Computed values

| Crystal | Space group | Theory | Shear modulus [GPa] | Young's modulus [GPa] |
|---|---|---|---|---|
| Na2BiAuO4 | P-1, #2 | r2SCAN | 21 | 53 |
| Zr2TlC | P63/mmc | r2SCAN | 82 | 203 |
| TiCoP | Pnma, #62 | r2SCAN | 142 | 352 |
| Hf5Te4 | I4/m | r2SCAN | 37 | 98 |